Crystal & Symmetry & Method & Bulk modulus [GPa] \\
\hline
BeSiP2 & I-42d & r2SCAN meta-GGA & 100 \\